Simulation summary

1. Ti4RhPd intermetallic in P4/mmm, no. 123, biaxially strained by -3% in the (001) plane: DFT-LDA DOS within ~0.2 eV of EF 0.686 states/eV per atom
2. α-IrV in Cmmm, no. 65, -1.5% axial strain along [100] at fixed cross-section: HSEsol DOS within ~0.2 eV of EF 0.149 states/eV per atom, elastic strain energy 5.689 meV atom⁻¹, uniaxial normal stress (compression negative) -9.480 GPa
3. Sc2ZnAl3 intermetallic in R-3m, no. 166: DFT-LDA DOS within ~0.2 eV of EF 0.700 states/eV per atom
4. EuGe2-type BaSi2, biaxially strained by -1.5% in the (10-10) plane: DFT (PBEsol) DOS within ~0.2 eV of EF 0.386 states/eV per atom, Fermi velocity averaged over the Fermi surface 5.838 10⁵ m/s, elastic strain energy 3.898 meV atom⁻¹, average in-plane stress (tensile positive) -1.764 GPa
5. Pt3SSe2Te3 in P3m1: rVV10 DOS within ~0.2 eV of EF 0.353 states/eV per atom, GH 27.71 GPa, Hill Young's modulus EH 70.95 GPa, c11 143.6 GPa, c12 50.90 GPa, c13 36.31 GPa
6. IrPt5Ge2Si in Amm2, no. 38: r2SCAN meta-GGA DOS within ~0.2 eV of EF 0.268 states/eV per atom
7. Ti3TaN (titanium tantalum nitride) in Pm-3m, no. 221, in the Hf3TaN lattice: LDA (VWN) DOS within ~0.2 eV of EF 0.740 states/eV per atom
8. Nb2WSi6 (niobium tungsten silicide) in C222, no. 21, in the V2WSi6 lattice: PBEsol+SOC DOS within ~0.2 eV of EF 0.307 states/eV per atom